Within DFT-r2SCAN, Y2W2O9 [P21/c] is found to have a ∂Eg/∂p of 15.4 meV/GPa, a calculated dE_g/d ln V of -2.10 eV, a calculated rate of change of the minimum vertical gap with the natural logarithm of volume of -2.15 eV and a modulus of hydrostatic compression of 136 GPa.